Relaxed structures from a DFT study of an ordered monolayer of the phosphonic acid C18H39O3P (R-PO(OH)2 → RPO3* + H2, R = octadecyl) on bare Ni(111)

They can include metastable forms, forms that only their symmetry keeps from distorting, and reference structures, such as a clean host or a free molecule. Many lattices were held, and may come from another functional. Learned potentials proposed many of the starting structures, and made any amorphous part.

A slab (18 C, 37 H, 16 Ni, 3 O and 1 P atoms, net moment 10.9 μB), relaxed in rev-vdW-DF2 with the first 8 atoms held:
75
Lattice="-2.4503 4.244 0 -4.9006 0 0 0 0 54" pbc="T T F"
Ni -4.901 1.415 1
Ni -2.45 1.415 1
Ni -6.126 3.537 1
Ni -3.675 3.537 1
Ni -3.675 0.707 3.001
Ni -1.225 0.707 3.001
Ni -4.901 2.829 3.001
Ni -2.45 2.829 3.001
Ni -2.45 0.009 5.007
Ni -3.702 2.121 5.024
Ni -1.23 2.119 5.036
Ni -7.328 4.243 5.02
Ni -3.628 3.532 6.947
Ni -2.498 1.468 7.014
Ni -4.903 1.386 7.108
Ni -6.057 3.508 7.069
O -0.673 0.232 8.615
O -5.382 3.285 8.891
O -2.787 1.599 8.981
P -2.094 0.271 9.33
H -4.824 1.266 10.985
C -1.737 0.092 11.08
H -3.726 3.335 11.157
H -2.696 0.055 11.626
H -1.306 2.139 11.648
C -0.799 1.157 11.651
H -7.207 4.037 13.033
C -5.254 0.783 13.065
H -3.424 1.938 13.076
H -1.244 0.646 13.709
C -4.311 1.787 13.721
H -4.808 2.774 13.787
H -3.361 0.359 15.037
C -3.857 1.347 15.111
H -2.027 2.499 15.147
H -4.745 1.187 15.753
C -2.911 2.331 15.792
H -3.409 3.317 15.881
H -1.956 0.878 17.079
C -2.452 1.865 17.172
H -5.524 3.018 17.217
H -3.337 1.693 17.815
C -6.406 2.841 17.862
H -6.905 3.825 17.964
H -5.443 1.377 19.132
C -5.942 2.361 19.236
H -4.114 3.516 19.286
H -1.924 2.182 19.88
C -4.994 3.334 19.932
H -3.043 0.072 20.042
H -4.027 1.863 21.191
C -4.526 2.846 21.302
H -2.696 3.998 21.358
H -5.407 2.663 21.947
C -3.578 3.815 22.002
H -1.627 0.554 22.113
H -2.616 2.342 23.261
H -3.734 0.232 23.446
C -3.115 3.325 23.372
H -4 3.139 24.013
C -4.622 0.048 24.082
H -5.122 1.032 24.189
H -6.122 2.817 25.347
C -6.625 3.798 25.456
H -2.345 0.707 25.563
H -2.616 3.608 26.083
C -3.243 0.52 26.184
H -3.745 1.502 26.287
H -4.751 3.291 27.453
C -2.814 0.021 27.564
H -0.99 1.206 27.723
H -6.165 4.064 28.172
C -1.905 0.999 28.302
H -2.414 1.963 28.467
H -1.6 0.608 29.286

A slab (18 C, 37 H, 16 Ni, 3 O and 1 P atoms, net moment 10.9 μB), relaxed in rev-vdW-DF2 with the first 8 atoms held:
75
Lattice="-2.4503 4.244 0 -4.9006 0 0 0 0 54" pbc="T T F"
Ni -4.901 1.415 1
Ni -2.45 1.415 1
Ni -6.126 3.537 1
Ni -3.675 3.537 1
Ni -3.675 0.707 3.001
Ni -1.225 0.707 3.001
Ni -4.901 2.829 3.001
Ni -2.45 2.829 3.001
Ni -4.892 0.023 5.029
Ni -3.686 2.133 5.031
Ni -1.234 2.111 4.999
Ni -4.883 4.242 4.994
Ni -6.107 3.525 6.925
Ni -2.53 1.354 6.996
Ni -4.946 1.428 7.105
Ni -3.634 3.568 7.059
O -5.584 2.616 8.602
O -2.951 3.797 8.882
O -2.807 1.245 8.955
P -2.107 2.569 9.311
H -4.825 1.569 10.924
C -1.742 2.731 11.058
H -6.184 3.732 11.14
H -1.295 0.677 11.587
C -5.693 1.662 11.601
H -2.694 2.755 11.616
H -3.415 0.853 13.008
C -5.238 2.017 13.016
H -4.738 3.006 12.991
H -4.801 0.018 13.715
C -4.299 1.003 13.657
H -6.125 2.151 13.666
H -3.326 2.404 14.982
H -2.029 0.241 15.08
C -3.838 1.424 15.051
C -2.91 0.42 15.726
H -4.723 1.594 15.694
H -5.875 3.687 15.808
H -1.927 1.844 17.021
C -2.444 0.868 17.109
H -3.088 3.926 17.155
H -3.326 1.053 17.752
C -3.97 4.113 17.798
H -4.488 3.138 17.888
H -5.439 1.302 19.084
C -1.056 0.326 19.178
H -6.601 3.384 19.229
H -1.938 0.516 19.82
C -2.582 3.575 19.873
H -3.099 2.6 19.968
H -4.044 0.768 21.151
H -5.215 2.846 21.309
C -7.016 4.039 21.25
C -6.096 3.043 21.949
H -2.997 4.237 21.89
H -1.718 2.071 22.047
H -2.66 0.239 23.225
C -5.632 3.51 23.326
H -3.827 2.323 23.395
C -4.712 2.519 24.031
H -6.514 3.71 23.964
H -5.231 1.545 24.129
H -3.733 3.964 25.307
C -4.254 2.991 25.409
H -2.445 1.808 25.493
H -5.14 3.192 26.04
C -3.338 2 26.12
H -3.856 1.025 26.209
H -2.374 3.439 27.409
C -2.895 2.468 27.506
H -1.08 1.269 27.622
H -3.789 2.666 28.125
C -1.989 1.466 28.214
H -2.503 0.502 28.358
H -1.672 1.83 29.204

A slab (18 C, 37 H, 16 Ni, 3 O and 1 P atoms, net moment 10.9 μB), relaxed in rev-vdW-DF2 with the first 8 atoms held:
75
Lattice="-2.4503 4.244 0 -4.9006 0 0 0 0 54" pbc="T T F"
Ni -4.901 1.415 1
Ni -2.45 1.415 1
Ni -6.126 3.537 1
Ni -3.675 3.537 1
Ni -3.675 0.707 3.001
Ni -1.225 0.707 3.001
Ni -4.901 2.829 3.001
Ni -2.45 2.829 3.001
Ni -2.441 0.002 5.033
Ni -0.009 0 4.999
Ni -3.662 2.101 5.032
Ni -1.241 2.14 5.024
Ni -4.931 1.459 6.952
Ni -3.691 3.474 7.017
Ni -6.133 3.598 7.022
Ni -2.425 1.423 7.161
O -1.041 1.458 8.686
O -3.762 0.118 8.81
O -3.581 3.172 8.977
P -0.332 0.197 9.326
C -5.116 0.472 11.101
H -4.652 1.47 11.198
H -5.791 3.496 11.223
H -1.235 0.537 11.52
H -2.348 2.687 11.808
C -6.714 3.656 11.809
H -3.401 0.804 13.217
C -6.354 4.06 13.24
H -4.536 2.895 13.328
H -7.276 4.207 13.835
C -5.443 3.057 13.944
H -5.949 2.073 14.001
H -2.073 0.242 15.281
C -5.024 3.5 15.345
H -3.202 2.338 15.415
C -4.096 2.512 16.046
H -5.926 3.663 15.967
H -4.601 1.529 16.127
H -3.145 3.954 17.348
C -3.652 2.972 17.433
H -1.833 1.804 17.495
C -2.72 1.985 18.132
H -4.543 3.149 18.066
H -3.229 1.005 18.224
H -6.659 3.433 19.42
C -2.265 2.452 19.514
H -5.346 1.284 19.57
C -1.329 1.468 20.211
H -3.151 2.633 20.152
H -1.837 0.489 20.309
H -5.261 2.921 21.49
H -3.946 0.775 21.645
C -5.767 1.94 21.589
H -1.75 2.124 22.23
C -4.829 0.959 22.287
H -2.885 4.223 22.388
H -3.861 2.415 23.563
H -2.543 0.272 23.733
C -4.367 1.435 23.664
H -5.252 1.62 24.304
C -3.431 0.456 24.369
H -6.387 3.72 24.469
H -2.469 1.915 25.646
C -2.98 0.937 25.748
H -3.61 4.014 25.848
H -3.871 1.13 26.376
C -4.506 4.204 26.471
H -5.015 3.225 26.569
H -1.103 1.418 27.749
C -1.621 0.446 27.854
H -2.254 3.494 27.997
H -2.518 0.648 28.467
C -3.164 3.703 28.583
H -3.677 2.741 28.746
H -2.851 4.086 29.567

A slab (16 Ni atoms, net moment 10.1 μB), relaxed in rev-vdW-DF2 with the first 8 atoms held:
16
Lattice="-2.4503 4.244 0 -4.9006 0 0 0 0 54" pbc="T T F"
Ni -4.901 1.415 1
Ni -2.45 1.415 1
Ni -6.126 3.537 1
Ni -3.675 3.537 1
Ni -3.675 0.707 3.001
Ni -1.225 0.707 3.001
Ni -4.901 2.829 3.001
Ni -2.45 2.829 3.001
Ni -2.451 0 5.014
Ni 0 0.001 5.014
Ni -3.676 2.123 5.014
Ni -1.225 2.123 5.014
Ni -4.902 1.417 7.013
Ni -2.451 1.416 7.014
Ni -6.129 3.538 7.013
Ni -3.677 3.538 7.014

A slab (18 C, 37 H, 20 Ni, 3 O and 1 P atoms, net moment 13.3 μB), relaxed in rev-vdW-DF2 with the first 10 atoms held:
79
Lattice="-6.1257 2.122 0 0 -4.244 0 0 0 54" pbc="T T F"
Ni -2.45 -2.829 1
Ni 0 -2.829 1
Ni -3.675 -0.707 1
Ni -1.225 -0.707 1
Ni -4.901 1.415 1
Ni -1.225 -3.537 3.001
Ni -4.901 -1.415 3.001
Ni -2.45 -1.415 3.001
Ni 0 -1.415 3.001
Ni -3.675 0.707 3.001
Ni -6.118 -2.114 5.039
Ni -3.681 -2.122 5.019
Ni -1.215 -2.127 5.023
Ni -4.905 0 5.045
Ni -2.448 -0.001 4.998
Ni -2.442 -2.829 6.985
Ni -3.628 -0.704 7.004
Ni -1.225 -0.703 6.989
Ni -4.902 1.396 7.038
Ni -0.042 -2.827 7.118
O -3.448 -0.739 8.883
O -4.784 1.407 8.924
O -0.008 -2.87 9.041
P -4.767 -1.38 9.439
H -2.98 -2.914 10.99
C -4.549 -1.43 11.226
H -2.389 -1.271 11.193
H -5.351 -2.07 11.637
C -3.152 -1.982 11.56
H -4.696 -0.414 11.634
H -1.369 -3.694 12.743
C -2.945 -2.248 13.049
H -0.793 -2.044 13
C -1.545 -2.781 13.347
H -3.7 1.267 13.406
H -3.121 -1.32 13.628
H -5.84 1.847 14.502
C -1.308 -3.092 14.823
H -5.282 -0.743 14.78
C -6.028 -1.492 15.113
H -2.053 0.407 15.166
H -1.494 -2.181 15.426
H -4.191 1.009 16.257
C -5.794 -1.82 16.586
H -3.644 -1.581 16.556
C -4.387 -2.338 16.877
H -0.411 -0.452 16.915
H -5.988 -0.918 17.199
H -2.545 0.16 18.013
C -4.158 -2.681 18.348
H -2.01 -2.428 18.326
C -2.749 -3.193 18.639
H -4.897 0.8 18.665
H -4.361 -1.788 18.97
H -0.901 -0.692 19.781
H -0.377 -3.277 20.095
C -2.523 0.701 20.109
H -3.258 -0.069 20.419
C -1.113 0.198 20.405
H -2.736 -2.655 20.735
H -5.393 0.579 21.566
H -4.872 -2.005 21.878
C -0.893 -0.15 21.877
H -1.63 -0.92 22.184
C -5.61 1.471 22.185
H -1.111 -3.505 22.5
H -3.776 -0.267 23.369
H -3.255 -2.853 23.685
C -5.403 1.13 23.66
H -0.017 -1.759 23.964
C -3.998 0.626 23.985
H -5.623 -2.221 24.276
H -2.152 -1.112 25.188
C -3.805 0.283 25.462
H -1.642 0.553 25.538
H -4.547 -0.484 25.754
C -2.396 -0.214 25.779
H -4.033 1.175 26.075
H -2.283 -0.472 26.844

A slab (18 C, 37 H, 20 Ni, 3 O and 1 P atoms, net moment 13.2 μB), relaxed in rev-vdW-DF2 with the first 10 atoms held:
79
Lattice="-6.1257 2.122 0 0 -4.244 0 0 0 54" pbc="T T F"
Ni -2.45 -2.829 1
Ni 0 -2.829 1
Ni -3.675 -0.707 1
Ni -1.225 -0.707 1
Ni -4.901 1.415 1
Ni -1.225 -3.537 3.001
Ni -4.901 -1.415 3.001
Ni -2.45 -1.415 3.001
Ni 0 -1.415 3.001
Ni -3.675 0.707 3.001
Ni -3.662 -2.094 5.024
Ni -4.898 -0.002 5.034
Ni -2.475 -0.002 5.044
Ni -0.012 0.003 4.976
Ni -1.219 -2.143 5.052
Ni -4.947 1.425 6.911
Ni -1.206 -0.723 6.968
Ni -2.395 -2.811 7.053
Ni -0.009 -2.826 7.086
Ni -3.631 -0.66 7.24
O -4.815 -1.671 8.495
O -3.12 0.706 8.679
P -4.173 -2.705 9.589
H -2.502 -1.088 10.101
O -5.224 0.702 10.219
C -3.121 -1.77 10.709
H -1.58 -3.28 10.907
H -3.8 -1.148 11.319
C -2.218 -2.666 11.569
H -0.771 -1.103 11.862
H -2.832 0.881 12.167
C -1.315 -1.835 12.481
H -5.865 -1.182 12.506
C -0.294 -2.684 13.236
H -1.932 -1.261 13.198
H -4.886 0.948 13.352
H -0.814 -3.395 13.906
C -5.428 0.274 14.043
H -3.889 -1.242 14.144
H -5.979 0.936 14.738
C -4.425 -0.562 14.835
H -2.858 0.927 14.91
H -4.969 -1.224 15.536
C -3.41 0.274 15.613
H -1.872 -1.242 15.736
H -3.948 0.96 16.296
C -2.416 -0.561 16.418
H -0.864 -3.301 16.51
H -2.969 -1.219 17.116
C -1.41 0.277 17.206
H -5.981 0.898 17.309
H -1.954 -3.294 17.896
C -0.408 -0.558 18
H -4.994 -1.166 18.115
H -0.955 -1.232 18.688
C -5.538 -1.843 18.801
H -3.979 0.904 18.898
H -6.09 -1.182 19.496
C -4.533 1.565 19.592
H -2.985 -1.174 19.709
H -5.078 0.887 20.277
C -3.539 -1.842 20.396
H -2.001 -3.357 20.524
H -4.095 -1.171 21.08
C -2.546 -2.676 21.204
H -0.972 -1.197 21.29
H -3.101 0.913 21.902
C -1.543 -1.835 21.992
H -0.026 -3.367 22.174
H -2.089 -1.136 22.652
C -0.569 -2.662 22.831
H -5.141 0.954 22.888
H -1.141 -3.29 23.542
C -5.688 0.313 23.603
H -4.112 -1.19 23.79
H -0.11 -1.117 24.267
C -4.687 -0.496 24.427
H -3.967 0.163 24.94
H -5.196 -1.1 25.196

A slab (18 C, 37 H, 20 Ni, 3 O and 1 P atoms, net moment 13.4 μB), relaxed in rev-vdW-DF2 with the first 10 atoms held:
79
Lattice="-6.1257 2.122 0 0 -4.244 0 0 0 54" pbc="T T F"
Ni -2.45 -2.829 1
Ni 0 -2.829 1
Ni -3.675 -0.707 1
Ni -1.225 -0.707 1
Ni -4.901 1.415 1
Ni -1.225 -3.537 3.001
Ni -4.901 -1.415 3.001
Ni -2.45 -1.415 3.001
Ni 0 -1.415 3.001
Ni -3.675 0.707 3.001
Ni -3.689 -2.123 5.041
Ni -1.236 -2.121 5.003
Ni -4.905 0.008 5.031
Ni -2.466 0.004 5.019
Ni -0.002 -0.004 5.021
Ni -2.427 -2.821 7.024
Ni -0.024 -2.82 6.985
Ni -3.699 -0.721 7.023
Ni -1.242 -0.701 6.989
Ni -4.97 1.423 7.105
O -2.292 -2.87 8.915
O -3.629 -0.721 8.904
O -4.979 1.37 9.027
P -3.62 0.729 9.438
H -1.904 -0.862 10.997
C -3.456 0.639 11.23
H -1.296 -3.481 11.278
H -4.283 0.004 11.597
C -2.082 0.053 11.592
H -3.6 -2.597 11.658
H -0.371 -1.729 12.784
C -1.934 -0.266 13.079
H -5.904 2.025 13.109
H -2.711 -0.996 13.384
C -0.553 -0.831 13.408
H -2.118 0.644 13.683
H -4.913 -0.508 14.581
C -0.375 -1.189 14.881
H -4.346 1.131 14.923
H -1.142 -1.934 15.173
C -5.113 0.383 15.207
H -0.572 -0.295 15.504
H -3.334 -1.406 16.388
C -4.941 0.017 16.68
H -2.791 0.24 16.74
H -5.703 -0.738 16.961
C -3.551 -0.518 17.016
H -5.154 0.906 17.306
H -1.763 -2.291 18.198
C -3.385 -0.888 18.489
H -1.237 -0.642 18.556
H -4.139 -1.653 18.762
C -1.99 -1.409 18.828
H -3.612 -0.004 19.117
H -0.191 -3.175 20.006
C -1.821 -1.781 20.3
H -5.801 0.602 20.356
H -2.569 -2.551 20.573
C -0.421 -2.292 20.634
H -2.051 -0.9 20.93
H -4.735 -1.926 21.813
C -0.242 -2.659 22.107
H -4.223 -0.269 22.156
H -0.986 -3.432 22.386
C -4.965 -1.041 22.439
H -0.474 -1.777 22.735
H -3.148 -2.788 23.639
C -4.787 -1.4 23.913
H -2.641 -1.128 23.974
H -5.528 -2.174 24.195
C -3.385 -1.9 24.257
H -5.023 -0.516 24.536
H -1.548 -3.636 25.474
C -3.212 -2.251 25.735
H -1.05 -1.971 25.841
H -3.952 1.218 26.012
C -1.804 -2.743 26.068
H -3.454 -1.364 26.35
H -1.704 -3.008 27.132

A slab (18 C, 37 H, 24 Ni, 3 O and 1 P atoms, net moment 15.9 μB), relaxed in rev-vdW-DF2 with the first 12 atoms held:
83
Lattice="-1.2251 6.366 0 -4.9006 0 0 0 0 54" pbc="T T F"
Ni -4.901 1.415 1
Ni -2.45 1.415 1
Ni -3.675 3.537 1
Ni -1.225 3.537 1
Ni -4.901 5.659 1
Ni -2.45 5.659 1
Ni -3.675 0.707 3.001
Ni -1.225 0.707 3.001
Ni -4.901 2.829 3.001
Ni -2.45 2.829 3.001
Ni -3.675 4.951 3.001
Ni -1.225 4.951 3.001
Ni -2.457 0.003 5.001
Ni -0.004 0.014 5.013
Ni -3.669 2.13 5.035
Ni -1.2 2.118 5.024
Ni -4.929 4.236 5.033
Ni -2.461 4.232 5.023
Ni -2.373 1.36 6.975
Ni -3.74 3.631 7.047
Ni -2.432 5.649 6.969
Ni -4.915 5.658 6.984
Ni -4.822 1.374 7.12
Ni -1.263 3.524 7.098
O -1.943 2.37 8.595
O -4.243 1.293 8.992
O -3.931 3.869 9.047
P -3.335 2.487 9.382
H -1.564 0.644 10.436
C -2.837 2.274 11.096
H -3.043 0.116 11.251
C -2.235 0.869 11.285
H -2.086 3.059 11.298
H -3.697 2.454 11.763
H -1.512 5.43 11.826
C -1.431 0.735 12.575
H -0.609 1.475 12.569
C -2.074 5.7 12.743
H -2.902 4.968 12.822
H -4.977 3.849 13.23
H -2.058 0.986 13.452
H -5.216 6.282 13.856
C -1.158 5.571 13.956
C -5.51 4.161 14.15
H -1.452 3.451 14.267
H -3.521 2.287 14.635
H -1.704 5.879 14.87
H -3.718 4.733 15.22
C -4.57 4.037 15.346
C -4.043 2.62 15.554
H -4.895 1.925 15.683
H -2.063 0.733 16.041
H -5.096 4.37 16.263
H -2.241 3.184 16.612
C -3.098 2.495 16.746
C -2.58 1.076 16.959
H -3.437 0.387 17.095
H -1.825 5.552 17.451
H -3.616 2.837 17.664
H -0.775 1.64 18.012
C -1.633 0.953 18.15
C -2.341 5.899 18.368
H -3.198 5.212 18.507
H -5.255 4.009 18.884
H -2.149 1.299 19.067
H -4.21 0.101 19.416
C -1.393 5.782 19.56
C -0.879 4.364 19.794
H -1.737 3.679 19.931
H -3.807 2.472 20.348
H -1.908 6.138 20.474
H -3.981 4.937 20.851
C -4.843 4.257 20.996
C -4.334 2.841 21.251
H -5.194 2.16 21.395
H -2.379 0.921 21.826
H -5.367 4.626 21.899
H -2.538 3.417 22.306
C -3.401 2.742 22.458
C -2.906 1.318 22.71
H -3.749 0.638 22.919
H -3.928 3.118 23.354
H -2.213 1.269 23.564

A slab (18 C, 37 H, 24 Ni, 3 O and 1 P atoms, net moment 15.9 μB), relaxed in rev-vdW-DF2 with the first 12 atoms held:
83
Lattice="-1.2251 6.366 0 -4.9006 0 0 0 0 54" pbc="T T F"
Ni -4.901 1.415 1
Ni -2.45 1.415 1
Ni -3.675 3.537 1
Ni -1.225 3.537 1
Ni -4.901 5.659 1
Ni -2.45 5.659 1
Ni -3.675 0.707 3.001
Ni -1.225 0.707 3.001
Ni -4.901 2.829 3.001
Ni -2.45 2.829 3.001
Ni -3.675 4.951 3.001
Ni -1.225 4.951 3.001
Ni -2.471 0.002 5.003
Ni -0.007 0.001 4.981
Ni -1.229 2.114 5.018
Ni -4.885 4.228 5.035
Ni -2.449 4.243 5.027
Ni -3.657 2.136 5.095
Ni -4.892 1.432 6.993
Ni -1.226 3.501 6.987
Ni -5.002 5.635 6.985
Ni -2.481 5.67 6.951
Ni -2.458 1.383 7.13
Ni -3.645 3.517 7.207
O -1.744 0.259 8.651
O -5.287 5.625 8.915
O -3.256 4.066 9.064
P -3.818 5.478 9.375
H -3.663 1.257 10.6
C -3.748 5.838 11.135
C -3.005 0.912 11.419
H -2.14 1.599 11.415
H -2.723 5.653 11.497
H -4.407 5.097 11.621
H -4.87 2.768 12.078
H -4.634 0.319 12.702
C -3.782 1.027 12.73
C -4.315 2.436 12.978
H -3.465 3.139 13.089
H -1.399 4.289 13.517
H -3.152 0.707 13.584
H -1.178 1.838 14.076
C -5.229 2.539 14.197
C -0.866 3.949 14.428
H -4.918 4.649 14.56
H -2.844 5.824 14.935
H -4.687 2.2 15.102
H -2.659 3.369 15.494
C -1.804 4.06 15.628
C -2.325 5.477 15.852
H -1.469 6.166 15.989
H -3.076 1 16.34
H -1.28 3.715 16.541
H -4.13 4.913 16.907
C -3.272 5.6 17.043
C -2.561 0.654 17.259
H -1.702 1.34 17.396
H -4.533 2.552 17.745
H -2.756 5.255 17.961
H -4.37 0.099 18.311
C -3.51 0.783 18.448
C -4.02 2.205 18.664
H -3.16 2.888 18.803
H -1.1 4.103 19.165
H -2.996 0.435 19.367
H -0.929 1.648 19.714
C -4.969 2.331 19.854
C -5.481 3.752 20.078
H -4.62 4.435 20.214
H -2.555 5.649 20.616
H -4.456 1.98 20.771
H -2.381 3.189 21.135
C -1.519 3.869 21.276
C -2.029 5.287 21.521
H -1.169 5.969 21.663
H -2.763 0.843 22.085
H -0.998 3.507 22.184
H -3.826 4.717 22.579
C -2.963 5.393 22.727
C -2.233 0.452 22.97
H -1.39 1.134 23.172
H -2.437 5.023 23.626
H -2.923 0.507 23.826

A slab (18 C, 37 H, 24 Ni, 3 O and 1 P atoms, net moment 15.9 μB), relaxed in rev-vdW-DF2 with the first 12 atoms held:
83
Lattice="-1.2251 6.366 0 -4.9006 0 0 0 0 54" pbc="T T F"
Ni -4.901 1.415 1
Ni -2.45 1.415 1
Ni -3.675 3.537 1
Ni -1.225 3.537 1
Ni -4.901 5.659 1
Ni -2.45 5.659 1
Ni -3.675 0.707 3.001
Ni -1.225 0.707 3.001
Ni -4.901 2.829 3.001
Ni -2.45 2.829 3.001
Ni -3.675 4.951 3.001
Ni -1.225 4.951 3.001
Ni -3.677 2.119 4.983
Ni -1.212 2.122 5.004
Ni -4.921 4.231 5.038
Ni -3.685 6.358 5.022
Ni -1.243 6.36 5.04
Ni -2.451 4.257 5.061
Ni -2.439 1.42 6.927
Ni -4.815 1.398 7.034
Ni -3.702 3.546 6.986
Ni -4.92 5.624 6.999
Ni -1.227 3.52 7.125
Ni -2.485 5.653 7.162
O -2.017 2.39 8.606
O -4.614 1.424 9.019
O -2.944 6.188 8.991
P -1.201 1.239 9.373
C -1.549 1.528 11.119
H -1.773 2.607 11.204
H -5.645 5.766 11.163
H -2.485 0.983 11.321
H -4.459 1.771 11.903
C -0.441 1.139 12.098
C -1.239 6.036 12.116
H -2.13 5.382 12.197
H -4.166 4.056 12.507
H -0.789 1.411 13.112
H -3.107 0.108 13.226
C -5.197 5.788 13.297
C -4.685 4.36 13.438
H -5.545 3.672 13.551
H -2.737 2.422 13.942
H -5.716 6.074 14.235
H -2.877 4.884 14.505
C -3.743 4.206 14.634
C -3.242 2.783 14.859
H -4.104 2.106 15.013
H -1.305 0.858 15.371
H -4.261 4.557 15.549
H -1.416 3.33 15.887
C -2.286 2.664 16.046
C -1.799 1.237 16.288
H -2.67 0.574 16.452
H -5.958 5.694 16.775
H -2.787 3.039 16.96
H -4.87 1.787 17.309
C -0.835 1.115 17.467
C -1.562 6.055 17.694
H -2.428 5.382 17.841
H -4.484 4.157 18.177
H -1.332 1.48 18.388
H -3.423 0.241 18.738
C -5.509 5.926 18.88
C -5.003 4.502 19.094
H -0.965 3.82 19.221
H -3.031 2.611 19.563
H -6.018 6.275 19.801
H -3.204 5.05 20.169
C -4.063 4.362 20.291
C -3.55 2.939 20.486
H -4.41 2.252 20.601
H -1.6 1.032 20.912
H -4.586 4.695 21.21
H -1.742 3.458 21.563
C -2.608 2.777 21.678
C -2.113 1.34 21.843
H -2.985 0.668 21.94
H -3.125 3.098 22.604
C -1.178 1.141 23.034
H -5.189 1.788 22.955
H -0.83 0.098 23.103
H -1.685 1.389 23.98
